DFT results

formula & space group & method & bulk elastic modulus [GPa] \\
\hline
Ga1 Mo1 Ni2 & P4/mmm, #123 & PET-OMat-S (machine-learned potential) & 190 \\